DFT results

## ordered AlP0.5As0.5 (space group P-4m2, #115)
PET-OMAD-S (machine-learned potential) results
volume: 21.6 A^3/atom